- 4H-silicon carbide, Sc_Si–C_i pair, 4H polytype, charge 0, Cs symmetry: RPBE at r2SCAN's lattice bond length r(C–C) in the defect center 1.312 Å
- diamond (carbon), C_i center, charge +1, D2 but nearly D2d symmetry: PBEsol at r2SCAN's lattice length of the defect's shortest C-C bond 1.288 Å